PET-OMat-S (machine-learned potential) predicts that Ti substituting for Mo (Ti<sub>Mo</sub>) (next to 12 Fe and 4 Mo) in trigonal Fe<sub>8</sub>Mo<sub>3</sub>Sc in P3m1, #156 (1 in 9) has a ΔE<sub>sub</sub> of -0.75 eV.
GGA-PBEsol predicts that O substituting for N (O<sub>N</sub>) (site 1 of 4) in monoclinic In<sub>7</sub>ScN<sub>8</sub> in C2/m, #12 (1 in 16) has a ΔE<sub>sub</sub> of -2.42 eV.
GGA-PBEsol gives In substituting for Al (site 3 of 6) in Al4As3Sb in Cm (1 in 24) a ΔE<sub>sub</sub> of 0.32 eV.
SCAN+rVV10 gives As substituting for Ge (As<sub>Ge</sub>) in rhombohedral GeSi<sub>7</sub> in R-3m, #166 (under +0.8% of biaxial strain in the (0001) plane ({111} on the underlying cubic axes), 1 in 4) (remark: doubtful: it includes the strain energy of another functional's geometry) a ΔE<sub>sub</sub> of -0.33 eV.
HSE gives Si substituting for As (Si<sub>As</sub>) (site 2 of 3) in monoclinic AlIn<sub>5</sub>N<sub>3</sub>As<sub>3</sub> in Cm, #8 (1 in 9) a ΔE<sub>sub</sub> of 1.76 eV.
r²SCAN+D3(BJ) predicts that Ga substituting for Hg (Ga<sub>Hg</sub>) (site 3 of 3) in monoclinic ZnHg<sub>3</sub>CdS<sub>5</sub> in Cm, #8 (1 in 9) (remark: doubtful) has a ΔE<sub>sub</sub> of -0.83 eV.
r²SCAN predicts that Pt substituting for Si (Pt<sub>Si</sub>) in 3C-SiC (1 in 16) has a ΔE<sub>sub</sub> of 5.31 eV.
r²SCAN predicts that Hf substituting for Nb in D022 NbPd3 in I4/mmm (1 in 9) has a ΔE<sub>sub</sub> of -1.59 eV.
BLYP gives Hf substituting for Zr in ZrAu2Al in Fm-3m (1 in 8) (remark: doubtful: it includes the strain energy of another functional's geometry) a ΔE<sub>sub</sub> of 0.23 eV.
HSE predicts that O substituting for S (O<sub>S</sub>) in tetragonal In<sub>2</sub>GeSTe<sub>2</sub> in I4mm, #107 (1 in 5) has a ΔE<sub>sub</sub> of -1.41 eV.
r²SCAN+SOC predicts that Ba substituting for La (next to 2 Si and 4 Te) in La5SiTe4 in I4/m (1 in 20) (remark: doubtful: it includes the strain energy of another functional's geometry) has a ΔE<sub>sub</sub> of 0.20 eV.
HSE gives Sr substituting for Mg in MgBeSn2As4 in I-4 (1 in 4) (remark: doubtful: it includes the strain energy of another functional's geometry) a ΔE<sub>sub</sub> of 0.71 eV.
MACE-MPA-0 (machine-learned potential) gives In substituting for Tl in TlSbP2S6 in P21 (1 in 4) a ΔE<sub>sub</sub> of 0.28 eV.
r²SCAN gives Co substituting for Pd (Co<sub>Pd</sub>) (12-fold site) in monoclinic NiPd<sub>2</sub> in C2/m, #12 (1 in 24) a ΔE<sub>sub</sub> of 0.14 eV.
r²SCAN+SOC predicts that Au substituting for Mo (Au<sub>Mo</sub>) in β-MoGe<sub>2</sub> (1 in 16) (remark: doubtful: it includes the strain energy of another functional's geometry) has a ΔE<sub>sub</sub> of 2.75 eV.
HSE predicts that Mg substituting for Ca (Mg<sub>Ca</sub>) (15-fold site) in hexagonal Ni<sub>12</sub>Ca<sub>2</sub>P<sub>7</sub> in P-6, #174 (1 in 4) has a ΔE<sub>sub</sub> of 1.23 eV.